WMoTe4 (Pmn21) / LDA (remark: doubtful: it includes the strain energy of another functional's geometry) / formation energy per atom -0.2 eV per atom
zinc-blende scandium nitride (110) (F$\bar{4}$3m, #216), 6.8 Å thick film / PBE / calculated band gap 1.5 eV [observed: bulk ScN (Fm-3m): band gap 0.9 eV]
NiAs-type titanium monosulfide (10$\bar{1}$0), 11.3 Å thick film / PBE / DOS near E$_F$ (about ±0.2 eV) 0.895 states/eV per atom
NiRuGe$_2$ (100) (P2$_1$, #4), 9.4 Å thick film / PBEsol / γ$_{surf}$ 1.7 J/m²
2H-tin disulfide (P$\bar{3}$m1, #164), two-dimensional (2D) nanosheet, 4L / PBEsol+D3(BJ) / cleavage energy E$_{cl}$ 0.5 J/m²
Ga$_2$InSe$_2$S (Cm, #8), two-dimensional (2D) nanosheet, 2L / PBE+D3(BJ) / m$_h$* (harmonic average over directions) 4.208 m_0
Sb4SeS5, sheet / PBEsol / mean nearest-neighbor separation 2.514 Å / thickness between the outermost atoms 6.537 Å / cell parameter a 3.802 Å / b lattice parameter 13.96 Å / mean nearest-neighbor distance d$_{NN}$(S) 2.504 Å / mean nearest-neighbor distance d$_{NN}$(Se) 2.627 Å
Mo$_2$W$_2$Nb (Fmm2, #42) / PET-OMat-S (machine-learned potential) / formation energy per atom 0.0 eV per atom
SnSi$_2$Ge$_3$ (010) (Imm2, #44), H-passivated thin film, t = 12.1 Å / LAK / calculated min. direct gap 1.091 eV
B2TaNbO8 (I-4m2) / SCAN / average electron effective mass 4.45 m_0
spinel zinc gallate, neutral gallium vacancy (VGa), 28 atoms/cell / WC / total spin magnetic moment of the cell 3 μ_B / maximum site-projected spin moment 0.457 μ_B
Al$_2$GaInP$_3$As (Pm, #6) / PBEsol / E$_{mix}$ (ref. Ga$_2$Al$_2$P$_3$As and In$_2$Al$_2$P$_3$As, both Pm) 2.008 meV/atom